First-principles data

As measured, AlAsO4 (P3121) has a formation enthalpy of -1431.1 kJ/mol (298.15 K). With DFT (r2SCAN), we obtain for aluminium arsenate (AlAsO4) (I4_1md) an E_f of -2.15 eV per atom. Calculations on wolframite-type scandium tantalate with r2SCAN, of the electrons alone, at long wavelengths yield an index of refraction of 2.159 and a birefringence Δn of 0.099. With DFT (PBEsol), we obtain for Ga2 Pd1 Th1 (Cmcm) a square-wire resistivity ρ (w = 8 nm, T = 300 K) of 40.1 micro-ohm cm. Calculations on SrSc2Se4 (P2/m) with r2SCAN+rVV10 yield a net magnetic moment μ of 0.00 Bohr magnetons per atom.